DFT (PBEsol) run on LiUFe4P4 in Cmmm, orthorhombic finished: length of lattice vector a = 5.305 Å, b-axis length = 9.049 Å, unit-cell edge length c = 5.290 Å, D_calc = 7.745 g/cc, average nearest-neighbor distance = 2.319 Å
r2SCAN meta-GGA run on CaCoRuGe2 in I-4m2, tetragonal finished: length of lattice vector a = 4.094 Å, unit-cell edge length c = 10.21 Å, D_calc = 6.703 g/cc, average nearest-neighbor distance = 2.539 Å, shortest Ca–X distance (X in the first shell) = 3.193 Å, longest Ca bond length in the first coordination shell = 3.272 Å
DFT (PBEsol) run on PbSn5Se6 in C2/m, monoclinic finished: length of lattice vector a = 7.317 Å, b-axis length = 12.67 Å, unit-cell edge length c = 7.320 Å, D_calc = 6.617 g/cc, average nearest-neighbor distance = 2.964 Å, angle between the a and c axes of the conventional cell = 109.5 °
HSE06+D3 run on NOCl in Pnma, at 1 GPa finished: length of lattice vector a = 5.062 Å, b-axis length = 3.555 Å, unit-cell edge length c = 11.81 Å, D_calc = 2.046 g/cc, average nearest-neighbor distance = 1.552 Å, shortest O–X distance (X in the first shell) = 1.113 Å
HSE06 hybrid DFT run on Sr2Se3 in P-1, triclinic finished: length of lattice vector a = 4.686 Å, b-axis length = 5.312 Å, unit-cell edge length c = 6.371 Å, D_calc = 4.546 g/cc, average nearest-neighbor distance = 2.854 Å
HSE06 hybrid DFT run on KNa2YCl6 in R3, rhombohedral, (0001) biaxial strain, ε = +3% finished: length of lattice vector a = 7.369 Å, unit-cell edge length c = 18.98 Å, D_calc = 2.159 g/cc, average nearest-neighbor distance = 2.737 Å, shortest Y–X distance (X in the first shell) = 2.655 Å, longest Y bond length in the first coordination shell = 2.658 Å
DFT (PBEsol) run on Fe4Co3 in I4/mmm, tetragonal, pressure: 4 GPa finished: length of lattice vector a = 2.781 Å, unit-cell edge length c = 19.52 Å, D_calc = 8.801 g/cc, average nearest-neighbor distance = 2.409 Å, shortest Co–X distance (X in the first shell) = 2.407 Å, longest Co bond length in the first coordination shell = 2.411 Å
DFT (PBEsol) run on Fe3Cu in P63/mmc, hexagonal finished: length of lattice vector a = 4.958 Å, unit-cell edge length c = 4.031 Å, D_calc = 8.944 g/cc, average nearest-neighbor distance = 2.415 Å
r2SCAN meta-GGA run on Co6Al in R-3, rhombohedral finished: length of lattice vector a = 10.51 Å, unit-cell edge length c = 2.477 Å, D_calc = 7.997 g/cc, average nearest-neighbor distance = 2.424 Å, shortest Co–X distance (X in the first shell) = 2.416 Å, longest Co bond length in the first coordination shell = 2.893 Å
HSE06 hybrid DFT run on Ba5Sb2OTe in P4/mmm, tetragonal finished: length of lattice vector a = 5.204 Å, unit-cell edge length c = 12.79 Å, D_calc = 5.148 g/cc, average nearest-neighbor distance = 3.141 Å
r2SCAN meta-GGA run on Mn4AlC2As in P-6m2, hexagonal, magnetic ordering: ferromagnetic finished: length of lattice vector a = 2.962 Å, unit-cell edge length c = 11.97 Å, D_calc = 6.308 g/cc, average nearest-neighbor distance = 2.146 Å
HSE06 hybrid DFT run on zircon (ZrSiO4) finished: length of lattice vector a = 6.616 Å, unit-cell edge length c = 5.973 Å, D_calc = 4.657 g/cc, average nearest-neighbor distance = 1.708 Å, shortest O–X distance (X in the first shell) = 1.623 Å, longest O bond length in the first coordination shell = 1.623 Å; vs measured: a = 6.6, c = 5.98 Å (zircon, single crystal, high (undamaged) zircon), density = 4.7 g/cm³ (zircon, mineral)